{"formula": "Hf1 Rb4 Se4", "sg": "I4̄2m", "xc": "PBEsol", "average electron effective mass [m₀]": 0.53}
{"formula": "Lu1 O8 Sc1 Ta2", "sg": "P2", "xc": "r2SCAN", "average electron effective mass [m₀]": 1.80}
{"formula": "Cs2 I5 Sc1", "sg": "P4/mmm", "case": "+1.5% axial strain along [001] at fixed cross-section", "xc": "optB86b-vdW", "remark": "doubtful", "average electron effective mass [m₀]": 3.20}
{"formula": "C₄H₁₅B₁₁Br₆Pb", "sg": "P1̄", "xc": "r2SCAN+rVV10", "average electron effective mass [m₀]": 0.98}